Simulation summary

Mn2GaB2 (Cmmm), elements: metals by r²SCAN -> energy of the cheapest swap of two unlike atoms 2.31 eV
ScNbGa (P4/nmm, No. 129) by r²SCAN -> energy of the cheapest swap of two unlike atoms 1.41 eV
ThRu2Si2 (I4/mmm), elements: metals by r²SCAN -> energy of the cheapest swap of two unlike atoms 3.82 eV
Sr2CuGa2P3 (P-6m2, No. 187), elements: metals by r²SCAN -> energy of the cheapest swap of two unlike atoms 1.02 eV
AgSbO3 (Pmma, No. 51), elements: metals by r²SCAN -> energy of the cheapest swap of two unlike atoms 3.38 eV
LaRhSn (P-62m) by r²SCAN -> energy of the cheapest swap of two unlike atoms 1.67 eV
SrCu2TiS4 (P3121), elements: metals by HSE06 -> energy of the cheapest swap of two unlike atoms 1.49 eV
ordered InTe0.5Se0.5 (R3m, No. 160), elements: metals by r²SCAN -> energy of the cheapest swap of two unlike atoms 1.68 eV
Pr3RhTe4 (P32, No. 145) by r2SCAN+rVV10 (remark: another defect is cheaper) -> energy of the cheapest swap of two unlike atoms 5.24 eV
ScCoGe (P-62m, No. 189) by r²SCAN -> energy of the cheapest swap of two unlike atoms 1.69 eV
OsSiS (P21/c), elements: metals by r2SCAN+rVV10 -> energy of the cheapest swap of two unlike atoms 5.13 eV
RbCu2PaS4 (C2/m, No. 12), elements: metals by r²SCAN (remark: another defect is cheaper) -> energy of the cheapest swap of two unlike atoms 2.92 eV